Calculated properties

We ran DFT (LDA) on Hf₂Zr₃N₄ (space group P3̄m1) (remark: doubtful: it includes the strain energy of another functional's geometry) and found that its formation energy is -2.1 eV per atom.
We ran DFT (PBEsol) on La₂Ti₃MnB₄ (space group C222) and found that its density is 5.548 g/cm³, its mean distance to the nearest neighbour is 2.330 Å, its lattice constant a is 5.288 Å, its lattice constant b is 11.02 Å, its lattice constant c is 5.339 Å and its mean distance from Mn to its 4 nearest neighbours is 2.105 Å.
We ran hybrid DFT (HSE06) on a neutral missing tungsten atom in TiTaWRu (space group P4mm) (32-atom host supercell) and found that its density of states within about 0.4 eV of the Fermi level is 0.540 states/eV per atom.
When a neutral selenium-on-lead antisite (site 4 of 6) in Pb₆SnSe₄Te₃ (space group Cm) (42-atom host supercell) is calculated with AM05 (remark: doubtful: the moment doesn't fit the electron count, so bands are partly filled on this k-mesh), the net spin moment of the cell is 1.479 μB and the largest spin moment on one atom is 0.363 μB.
We ran hybrid DFT (HSE06) on As substituting for S (site 2 of 2) in a sheet of ZrS2I2 (1 in 12) and found that its theoretical widest gap near the Fermi level is 1.186 eV, its theoretical gap between filled and empty levels is 1.186 eV, its net spin moment of the cell is 1 μB and its largest spin moment on one atom is 0.192 μB.
When Cr substituting for Rh in L12 TaRh3 (space group Pm-3m) (1 in 24) is calculated with DFT (r2SCAN) (remark: doubtful), the net spin moment of the cell is 2.64 μB.
We ran hybrid DFT (HSE06) on a neutral missing vanadium atom in VRu₂Zn (space group Fm3̄m) (32-atom host supercell) and found that its density of states within about 0.4 eV of the Fermi level is 0.646 states/eV per atom.
We ran DFT (PBEsol) on MnFe₃Co₃ (space group Fmm2) and found that its lattice constant a is 2.759 Å, its lattice constant b is 3.971 Å and its lattice constant c is 27.69 Å.